Formula  Symmetry  experimental value  Method  Remark  Result
P63/mmc Pr(0001) on I4/mmm BaO2(001)  -  -  r2SCAN+rVV10  -  shortest film–substrate distance 2.27 Å; interface dipole potential 1.59 eV
Sc3Si5 on GaAs(001)  -  -  DFT-r2SCAN  -  interface energy 0.331 J m-2
I4/mmm Pt2Si(100) on 6H SiC(10-10)  -  -  r2SCAN+rVV10  this method failed a lab check: work of separation  work of separation 3.33 J m-2
bilayer with CdI2 on top of SnS2  -  -  r2SCAN+rVV10 with HSE06 band edges  this method failed a lab check: barrier for holes  E_v(SnS2) - E_v(CdI2) -0.708 eV
Y on top of a-HfSiO4  -  -  DFT-r2SCAN  a learned potential made the glass  vacuum work function of the separated metal slab 2.89 eV
tetragonal NbTe4(100)/orthorhombic Na2PtO2(010)  -  -  r2SCAN+rVV10  this method failed a lab check: work of separation  work of separation 0.670 J m-2
half-Heusler NdPdBi(110)/quartz-type AlAsO4(01-12)  -  -  r2SCAN+rVV10 with HSE06 band edges  4f levels left out  E_v(NdPdBi) - E_v(AlAsO4) 5.03 eV; E_c(NdPdBi) - E_c(AlAsO4) -0.991 eV
tetragonal Sn(110)/tetragonal KInTe2(110), coincidence cell 2  -  -  r2SCAN+rVV10 with HSE06 band edges  this method failed a lab check: a barrier's change between two metals on one substrate  electron Schottky barrier 1.01 eV; hole Schottky barrier 0.598 eV
Pd(111) on Ga2O3(100) (β-gallia structure)  -  Pd on Ga2O3 (β): Schottky barrier for electrons = 1.27 eV (1.1e+17 carriers per cm³, n-type, e-beam evaporated contact, ideality factor 1.05, I-V)  r2SCAN+rVV10 with HSE06 band edges  -  electron Schottky barrier 1.07 eV
rhombohedral RbNdSe2(10-14)/tetragonal BaTiO3(100), coincidence cell 2  -  -  r2SCAN+rVV10 with HSE06 band edges  4f levels left out  E_v(RbNdSe2) - E_v(BaTiO3) 2.29 eV; E_c(RbNdSe2) - E_c(BaTiO3) 1.51 eV
PrPd2Si2  I4/mmm  -  DFT-r2SCAN  4f levels left out  calculated electronic band gap 0.00 eV
In0.5625Ga0.4375P/InP heterojunction, coherently strained to (001)-oriented InP  -  -  HSE06 + SOC  -  E_c(InP) - E_c(In0.5625Ga0.4375P) -0.159 eV; E_v(In0.5625Ga0.4375P) - E_v(InP) 0.183 eV; calculated band gap of In0.5625Ga0.4375P 1.36 eV; calculated band gap of InP 1.38 eV
C49 ZrSi2(010)/orthorhombic NiSi(001)  -  -  r2SCAN+rVV10  -  work of separation 3.26 J m-2; shortest film–substrate distance 2.28 Å; contact potential difference Φ(ZrSi2) − Φ(NiSi) -0.0690 eV
body-centered cubic Li(100)/tetragonal Mn3Ga(001)  -  -  r2SCAN+rVV10  -  work of separation 1.81 J m-2; shortest film–substrate distance 2.79 Å; contact potential difference Φ(Li) − Φ(Mn3Ga) -1.19 eV
Ia-3 Gd2O3(110) on F-43m GaSb(110)  -  -  r2SCAN+rVV10  -  work of separation 0.584 J m-2; shortest film–substrate distance 1.87 Å; interface dipole potential -1.41 eV
In0.125Al0.0625Ga0.8125As/In0.375Al0.625As0.4375P0.5625 heterojunction, coherently strained to (001)-oriented InP  -  -  HSE06 + SOC  -  E_c(In0.375Al0.625As0.4375P0.5625) - E_c(In0.125Al0.0625Ga0.8125As) 0.477 eV; E_v(In0.125Al0.0625Ga0.8125As) - E_v(In0.375Al0.625As0.4375P0.5625) 0.530 eV; calculated band gap of In0.125Al0.0625Ga0.8125As 0.720 eV; calculated band gap of In0.375Al0.625As0.4375P0.5625 1.73 eV
GaAs/Al0.4375Ga0.5625As0.5625P0.4375 heterojunction, coherently strained to (001)-oriented GaAs  -  -  HSE06 + SOC  -  E_c(Al0.4375Ga0.5625As0.5625P0.4375) - E_c(GaAs) 0.177 eV; E_v(GaAs) - E_v(Al0.4375Ga0.5625As0.5625P0.4375) 0.383 eV; calculated band gap of GaAs 1.30 eV; calculated band gap of Al0.4375Ga0.5625As0.5625P0.4375 1.86 eV
t-HfO2(100)/monoclinic TaON(100), coincidence cell 2  -  -  r2SCAN+rVV10 with HSE06 band edges  -  E_v(HfO2) - E_v(TaON) -0.485 eV; E_c(HfO2) - E_c(TaON) 2.74 eV
layered LiNbO2(0001)/rhombohedral LiRhO2(0001)  -  -  r2SCAN+rVV10  -  work of separation 2.26 J m-2; shortest film–substrate distance 2.15 Å; interface dipole potential -0.0429 eV
I-42d ZnSiAs2(100) on R-3m CaCN2(01-12)  -  -  r2SCAN+rVV10 with HSE06 band edges  -  E_v(ZnSiAs2) - E_v(CaCN2) 1.62 eV; E_c(ZnSiAs2) - E_c(CaCN2) -1.54 eV
fcc Cu(100)/layered perovskite Ca3Ti2O7(100), coincidence cell 2  -  -  r2SCAN+rVV10  this method failed a lab check: work of separation  work of separation 1.07 J m-2
cubic TaC(100)/orthorhombic SrSnO3(001)  -  -  r2SCAN+rVV10  -  shortest film–substrate distance 1.97 Å; interface dipole potential -0.351 eV
R-3m RbDyS2(11-20) on P41212 TeO2(100)  -  -  r2SCAN+rVV10  -  work of separation 0.812 J m-2; shortest film–substrate distance 2.13 Å; interface dipole potential -0.438 eV
rhombohedral LiCoO2(10-14)/tetragonal BaTiO3(110), coincidence cell 2  -  -  r2SCAN+rVV10  -  work of separation 1.13 J m-2; shortest film–substrate distance 1.91 Å; interface dipole potential 0.697 eV
cubic ScPt3(110)/body-centered cubic W(111), coincidence cell 4  -  -  r2SCAN+rVV10  -  work of separation 5.61 J m-2; shortest film–substrate distance 2.56 Å; contact potential difference Φ(ScPt3) − Φ(W) 0.635 eV
Cmc21 Cs2Se3(010) on Fm-3m NaCl(100)  -  -  r2SCAN+rVV10  -  work of separation 0.252 J m-2; shortest film–substrate distance 3.15 Å; interface dipole potential -0.971 eV
cubic Ag2O(110)/tetragonal BaTiO3(110)  -  -  r2SCAN+rVV10  -  work of separation 1.04 J m-2; shortest film–substrate distance 2.18 Å; interface dipole potential 0.0379 eV
SrFI on ZrSe3  -  -  r2SCAN+rVV10 with HSE06 band edges  this method failed a lab check: barrier for holes  E_v(ZrSe3) - E_v(SrFI) 1.42 eV
Cu5Au  Cmmm  -  DFT-r2SCAN  -  enthalpy of formation -0.02 eV per atom
orthorhombic CaSc2O4(001)/cubic LaP(100)  -  -  r2SCAN+rVV10 with HSE06 band edges  -  E_v(CaSc2O4) - E_v(LaP) -3.26 eV; E_c(CaSc2O4) - E_c(LaP) 1.86 eV
P63/mmc Hf(0001) on Im-3m Ra(100), fit 3  -  -  r2SCAN+rVV10  -  work of separation 1.34 J m-2; shortest film–substrate distance 3.12 Å; contact potential difference Φ(Hf) − Φ(Ra) 2.26 eV
monoclinic La2Si2O7(001)/hexagonal SrAgP(10-12)  -  -  r2SCAN+rVV10 with HSE06 band edges  -  E_v(La2Si2O7) - E_v(SrAgP) -4.20 eV; E_c(La2Si2O7) - E_c(SrAgP) 1.81 eV